Computed values

According to DFT-PBEsol, GaAlNSb (Pmm2) has a lowest zone-centre optic mode frequency (negative when imaginary) of 100.4 cm-1.